Calculated properties

gaseous SnMe3(CH2Ph), name: (benzyl)trimethyltin
functional: ωB97M-V without VV10//ωB97X-D3(BJ)
dipole moment: 0.78 D

gaseous Al(SiMe3)3
functional: PBE0-D3(BJ)
dipole moment: 0.13 D
HOMO energy: -6.03 eV
computed HOMO-LUMO gap: 4.02 eV
zero-point energy: 876.9 kJ/mol
standard entropy at 298 K: 721 J/(mol K)
harmonic wavenumber of the strongest infrared band: 855 cm-1

gaseous Ir(acac)(C4H6), C4H6: butadiene, acac: acetylacetonato
functional: PBE0-D3(BJ)
dipole moment: 2.08 D
HOMO energy: -5.83 eV
computed HOMO-LUMO gap: 4.58 eV
zero-point energy: 531.6 kJ/mol
standard entropy at 298 K: 474 J/(mol K)
harmonic wavenumber of the strongest infrared band: 1629 cm-1

gaseous SiCl3(OiPr), name: trichloro(isopropoxy)silane
functional: ωB97M-V without VV10//ωB97X-D3(BJ)
dipole moment: 2.23 D

gaseous ReO2(OH), name: hydroxodioxorhenium
functional: ωB97M-V without VV10//ωB97X-D3(BJ)
dipole moment: 3.82 D

gaseous SeMe(SH), name: methyl(sulfanyl)selenium
functional: ωB97M-V without VV10//ωB97X-D3(BJ)
dipole moment: 1.64 D

gaseous [Al(NCO)3]2
functional: PBE0-D3(BJ)
dipole moment: 0.01 D
HOMO energy: -8.91 eV
computed HOMO-LUMO gap: 7.33 eV
zero-point energy: 226.7 kJ/mol
standard entropy at 298 K: 648 J/(mol K)
harmonic wavenumber of the strongest infrared band: 2389 cm-1

gaseous Mo(NEt2)6
functional: PBE0-D3(BJ)
remark: a species has a lower, rearranged form
dipole moment: 0.08 D
HOMO energy: -5.27 eV
computed HOMO-LUMO gap: 3.64 eV
zero-point energy: 2210.0 kJ/mol
standard entropy at 298 K: 960 J/(mol K)
harmonic wavenumber of the strongest infrared band: 3054 cm-1